Task: estimate the GGA-PBEsol result for MgSc2V2Cd [Cmmm].
Answer: heat of formation 0.13 eV per atom